Simulation summary

When MnSn2 in I4/mcm (+2.4% uniaxial strain along [001]) is calculated with DFT-PBEsol, the strain energy is 5.515 meV per atom and the uniaxial tensile stress (negative in compression) is 3.793 GPa.
We ran DFT-PBEsol on AlInCu₂O₄ in P2/m (remark: doubtful) and found that its relative permittivity εr (electronic contribution, averaged over directions) is 5.495 and its directionally averaged long-wavelength refractive index is 2.344.
We ran DFT-PBEsol on Cu₅Pt in P2/m and found that its bulk modulus B is 187 GPa.
We ran DFT-HSE06 on Pd₈Sc in I4/mmm and found that its cell volume per atom is 15.3 Å^3/atom.
We ran DFT-PBEsol on Ta5Nb3Mn4In4 in I4mm (at 2.5 GPa) and found that its optical reflectance for 589 nm light is 60.17 %, its n(589 nm) is 4.406, its optical extinction coefficient at a wavelength of 589 nm is 3.876, its n(193 nm) is 1.247 and its optical extinction coefficient at a wavelength of 193 nm is 2.861.
We ran DFT-r2SCAN on Al₃N₂As in I4̄m2 ((001) plane strained biaxially by +1.5%, remaining dimensions unchanged) and found that its calculated energy band gap is 0.00 eV.
We ran DFT-r2SCAN on WTeO₆ in P3̄ and found that its ΔHf is -1.64 eV per atom.
When Y3MnO in P4/mbm is calculated with DFT-PBEsol, the elastic constant C13 is 49.00 GPa, the elastic constant C33 is 125.2 GPa, the elastic constant C44 is 49.27 GPa, the maximum site-projected spin moment is 3.452 Bohr magnetons, the Hill-averaged Poisson ratio is 0.254 and the isotropic aggregate VP is 4.968 km s⁻¹.
We ran DFT-PBEsol on CoNiAl2 in Pmma and found that its ΔHf is -0.64 eV per atom.
When Mn₃Ta₂Hf in I4/mmm (I4/mmm site ordering, fraction of unlike pairs = 67%) is calculated with MS-PBEl (remark: doubtful: it includes the strain energy of another functional's geometry), the energy per atom referenced to the P4/mmm atomic arrangement is 4.750 meV per atom.
We ran r2SCAN0 on Li₃SbSSe₃ in R3m and found that its calculated direct gap Eg,dir is 4.042 eV.
We ran DFT (LDA) on Zn₂CuRu in P4/mmm (remark: doubtful: it includes the strain energy of another functional's geometry) and found that its ΔHf is -0.15 eV per atom.